Computed values

Task: estimate the r2SCAN+rVV10 shifted to the HSE06 gap result for Br8 I2 K1 U1 (P-1, triclinic).
Answer: refractive index extrapolated to infinite wavelength 2.04, high-frequency dielectric constant 4.16, n at 589 nm 2.33, double refraction at long wavelengths 0.584, refractive-index anisotropy at 589 nm 0.909 and direct optical absorption onset E_onset at 1 μm⁻¹ 2.05 eV

Task: estimate the r2SCAN shifted to the HSE06 gap result for the barium cerium thorium nitride Ba3CeTh2N6 (C2/m, monoclinic).
Answer: refractive index extrapolated to infinite wavelength 2.77, high-frequency dielectric constant 7.66, n at 589 nm 2.89, double refraction at long wavelengths 0.085, refractive-index anisotropy at 589 nm 0.144 and direct optical absorption onset E_onset at 1 μm⁻¹ 1.31 eV

Task: estimate the r2SCAN+rVV10 shifted to the HSE06 gap result for C12H36Br8N6O2Pd3 (P-1).
Answer: refractive index extrapolated to infinite wavelength 1.83, high-frequency dielectric constant 3.36, n at 589 nm 1.89, double refraction at long wavelengths 0.089, refractive-index anisotropy at 589 nm 0.114 and V-number 18

Q: What does r2SCAN shifted to the HSE06 gap give for YBi15O24 (Pm)?
A: The refractive index extrapolated to infinite wavelength is 2.34, the high-frequency dielectric constant is 5.48, the n at 589 nm is 2.46, the double refraction at long wavelengths is 0.020, the refractive-index anisotropy at 589 nm is 0.028 and the V-number is 14.

Q: What does r2SCAN shifted to the HSE06 gap give for the lithium indium molybdenum oxide LiInMo2O8 (C2/c, monoclinic)?
A: The refractive index extrapolated to infinite wavelength is 2.23, the high-frequency dielectric constant is 4.97, the n at 589 nm is 2.31, the double refraction at long wavelengths is 0.079, the refractive-index anisotropy at 589 nm is 0.086 and the V-number is 21.

Q: What does r2SCAN+rVV10 shifted to the HSE06 gap give for C16H13NO2S (Cc)?
A: The refractive index extrapolated to infinite wavelength is 1.90, the high-frequency dielectric constant is 3.62, the n at 589 nm is 2.01, the double refraction at long wavelengths is 0.619, the refractive-index anisotropy at 589 nm is 0.798 and the V-number is 8.6.

Task: estimate the r2SCAN+rVV10 shifted to the HSE06 gap result for AgC12N2H8Cl (C2, monoclinic).
Answer: refractive index extrapolated to infinite wavelength 1.96, high-frequency dielectric constant 3.83, n at 589 nm 2.05, double refraction at long wavelengths 0.583, refractive-index anisotropy at 589 nm 0.696 and direct optical absorption onset E_onset at 1 μm⁻¹ 2.69 eV

Task: estimate the r2SCAN shifted to the HSE06 gap result for the silver ruthenium chloride AgRuCl6 (R-3, rhombohedral).
Answer: refractive index extrapolated to infinite wavelength 3.21, high-frequency dielectric constant 10.3, n at 589 nm 2.07, double refraction at long wavelengths 0.263, refractive-index anisotropy at 589 nm 0.481 and direct optical absorption onset E_onset at 1 μm⁻¹ 1.06 eV

Q: What does r2SCAN shifted to the HSE06 gap give for Mg2ZnO3 (Cmc21)?
A: The refractive index extrapolated to infinite wavelength is 1.72, the high-frequency dielectric constant is 2.96, the n at 589 nm is 1.75, the double refraction at long wavelengths is 0.011, the refractive-index anisotropy at 589 nm is 0.013 and the V-number is 35.

Q: What does r2SCAN shifted to the HSE06 gap give for Ba1 Br2 O6 (Fdd2, orthorhombic)?
A: The refractive index extrapolated to infinite wavelength is 1.74, the high-frequency dielectric constant is 3.03, the n at 589 nm is 1.77, the double refraction at long wavelengths is 0.093, the refractive-index anisotropy at 589 nm is 0.100 and the V-number is 40.

Task: estimate the r2SCAN+U shifted to the HSE06 gap result for Li3Ni5OF11 (P1).
Answer: refractive index extrapolated to infinite wavelength 1.56, high-frequency dielectric constant 2.44, n at 589 nm 1.58, double refraction at long wavelengths 0.032, refractive-index anisotropy at 589 nm 0.036 and V-number 54

Q: What does r2SCAN+rVV10 shifted to the HSE06 gap give for the cesium samarium terbium telluride Cs3Sm2TbTe6 (C2/m, monoclinic)?
A: The refractive index extrapolated to infinite wavelength is 2.48, the high-frequency dielectric constant is 6.15, the n at 589 nm is 2.79, the double refraction at long wavelengths is 0.123, the refractive-index anisotropy at 589 nm is 0.238 and the direct optical absorption onset E_onset at 1 μm⁻¹ is 2.69 eV.

Task: estimate the r2SCAN+rVV10 shifted to the HSE06 gap result for the rubidium arsenide RbAs (P2_12_12_1, orthorhombic).
Answer: refractive index extrapolated to infinite wavelength 2.60, high-frequency dielectric constant 6.77, n at 589 nm 2.85, double refraction at long wavelengths 0.551, refractive-index anisotropy at 589 nm 0.255 and direct optical absorption onset E_onset at 1 μm⁻¹ 1.31 eV

Q: What does r2SCAN+U shifted to the HSE06 gap give for the bismuth vanadium oxide BiV5O10 (P1, triclinic)?
A: The refractive index extrapolated to infinite wavelength is 3.23, the high-frequency dielectric constant is 10.4, the n at 589 nm is 2.69, the double refraction at long wavelengths is 0.255, the refractive-index anisotropy at 589 nm is 0.790 and the direct optical absorption onset E_onset at 1 μm⁻¹ is 0.95 eV.

Task: estimate the r2SCAN shifted to the HSE06 gap result for Mg1 N4 Si1 Sr3 (Pnna, orthorhombic).
Answer: refractive index extrapolated to infinite wavelength 2.21, high-frequency dielectric constant 4.87, n at 589 nm 2.31, double refraction at long wavelengths 0.024, refractive-index anisotropy at 589 nm 0.038 and direct optical absorption onset E_onset at 1 μm⁻¹ 3.24 eV

Task: estimate the r2SCAN+rVV10 shifted to the HSE06 gap result for KTaSBr4 (C2).
Answer: refractive index extrapolated to infinite wavelength 2.16, high-frequency dielectric constant 4.65, n at 589 nm 2.30, double refraction at long wavelengths 0.152, refractive-index anisotropy at 589 nm 0.184 and V-number 10

Task: estimate the r2SCAN+rVV10 shifted to the HSE06 gap result for Nb2 Si1 Te4 (P2_1/c, monoclinic).
Answer: refractive index extrapolated to infinite wavelength 4.10, high-frequency dielectric constant 16.8, n at 589 nm 4.31, double refraction at long wavelengths 1.084, refractive-index anisotropy at 589 nm 0.798 and direct optical absorption onset E_onset at 1 μm⁻¹ 0.64 eV

Q: What does r2SCAN+U shifted to the HSE06 gap give for the lanthanum iron indium oxide La2FeInO6 (P2_1/c, monoclinic)?
A: The refractive index extrapolated to infinite wavelength is 2.12, the high-frequency dielectric constant is 4.48, the n at 589 nm is 2.17, the double refraction at long wavelengths is 0.030, the refractive-index anisotropy at 589 nm is 0.034 and the V-number is 26.

Q: What does r2SCAN+rVV10 shifted to the HSE06 gap give for Ag2 In2 S1 Se3 (C2, monoclinic)?
A: The refractive index extrapolated to infinite wavelength is 2.68, the high-frequency dielectric constant is 7.16, the n at 589 nm is 2.87, the double refraction at long wavelengths is 0.037, the refractive-index anisotropy at 589 nm is 0.157 and the direct optical absorption onset E_onset at 1 μm⁻¹ is 1.29 eV.

Q: What does r2SCAN shifted to the HSE06 gap give for the sodium chromium plutonium selenide Na3CrPu2Se6 (C2/m, monoclinic)?
A: The refractive index extrapolated to infinite wavelength is 2.62, the high-frequency dielectric constant is 6.85, the n at 589 nm is 2.59, the double refraction at long wavelengths is 0.430, the refractive-index anisotropy at 589 nm is 1.014 and the direct optical absorption onset E_onset at 1 μm⁻¹ is 1.47 eV.

Task: estimate the r2SCAN+rVV10 shifted to the HSE06 gap result for Cs2 O3 Po1 (P321, trigonal).
Answer: refractive index extrapolated to infinite wavelength 1.82, high-frequency dielectric constant 3.30, n at 589 nm 1.86, double refraction at long wavelengths 0.084, refractive-index anisotropy at 589 nm 0.096 and V-number 27

Task: estimate the r2SCAN shifted to the HSE06 gap result for Cl2 O2 Pr1 Sm1 (P4mm, tetragonal).
Answer: refractive index extrapolated to infinite wavelength 1.99, high-frequency dielectric constant 3.94, n at 589 nm 2.02, double refraction at long wavelengths 0.039, refractive-index anisotropy at 589 nm 0.041 and V-number 43

Task: estimate the r2SCAN shifted to the HSE06 gap result for BaPd(NO2)4·H2O (P2_1/c, monoclinic).
Answer: refractive index extrapolated to infinite wavelength 1.81, high-frequency dielectric constant 3.28, n at 589 nm 1.86, double refraction at long wavelengths 0.082, refractive-index anisotropy at 589 nm 0.082 and V-number 20

Task: estimate the r2SCAN shifted to the HSE06 gap + spin-orbit coupling result for F1 I1 Ra1 (P4/nmm, tetragonal).
Answer: refractive index extrapolated to infinite wavelength 1.89, high-frequency dielectric constant 3.58, n at 589 nm 1.93, double refraction at long wavelengths 0.008, refractive-index anisotropy at 589 nm 0.009 and V-number 32

Task: estimate the r2SCAN+U+rVV10 shifted to the HSE06 gap result for the sodium calcium vanadium chloride NaCaVCl6 (P-31c, trigonal).
Answer: refractive index extrapolated to infinite wavelength 1.75, high-frequency dielectric constant 3.07, n at 589 nm 1.79, double refraction at long wavelengths 0.017, refractive-index anisotropy at 589 nm 0.015 and V-number 25

Q: What does r2SCAN+U shifted to the HSE06 gap give for Na3LiMn2O6 (C2/m)?
A: The refractive index extrapolated to infinite wavelength is 2.11, the high-frequency dielectric constant is 4.45, the n at 589 nm is 2.20, the double refraction at long wavelengths is 0.190, the refractive-index anisotropy at 589 nm is 0.226 and the V-number is 16.

Q: What does r2SCAN shifted to the HSE06 gap give for the thallium lead oxide Tl2Pb2O3 (C2/c, monoclinic)?
A: The refractive index extrapolated to infinite wavelength is 2.55, the high-frequency dielectric constant is 6.49, the n at 589 nm is 2.87, the double refraction at long wavelengths is 0.157, the refractive-index anisotropy at 589 nm is 0.291 and the direct optical absorption onset E_onset at 1 μm⁻¹ is 2.45 eV.

Q: What does r2SCAN+rVV10 shifted to the HSE06 gap give for Ce1 Ge1 Na2 Te4 (P2/m, monoclinic)?
A: The refractive index extrapolated to infinite wavelength is 3.31, the high-frequency dielectric constant is 11.0, the n at 589 nm is 3.20, the double refraction at long wavelengths is 0.611, the refractive-index anisotropy at 589 nm is 0.312 and the direct optical absorption onset E_onset at 1 μm⁻¹ is 0.93 eV.

Q: What does r2SCAN shifted to the HSE06 gap give for Cu15Ta3Nb2S20 (P-42m)?
A: The refractive index extrapolated to infinite wavelength is 2.50, the high-frequency dielectric constant is 6.27, the n at 589 nm is 2.69, the double refraction at long wavelengths is 0.000, the refractive-index anisotropy at 589 nm is 0.000 and the V-number is 10.

Q: What does r2SCAN+rVV10 shifted to the HSE06 gap give for Br8 H2 Rb1 U1 (P-1, triclinic)?
A: The refractive index extrapolated to infinite wavelength is 1.82, the high-frequency dielectric constant is 3.30, the n at 589 nm is 1.89, the double refraction at long wavelengths is 0.060, the refractive-index anisotropy at 589 nm is 0.064 and the V-number is 14.

Task: estimate the r2SCAN+rVV10 shifted to the HSE06 gap result for Ca1 Cu1 Se1 Te2 Y1 (Cmcm, orthorhombic).
Answer: refractive index extrapolated to infinite wavelength 2.91, high-frequency dielectric constant 8.48, n at 589 nm 3.37, double refraction at long wavelengths 0.065, refractive-index anisotropy at 589 nm 0.204 and direct optical absorption onset E_onset at 1 μm⁻¹ 1.78 eV

Task: estimate the r2SCAN+U shifted to the HSE06 gap result for Fe1 Li5 O8 Si2 (C2, monoclinic).
Answer: refractive index extrapolated to infinite wavelength 1.66, high-frequency dielectric constant 2.76, n at 589 nm 1.69, double refraction at long wavelengths 0.034, refractive-index anisotropy at 589 nm 0.039 and V-number 33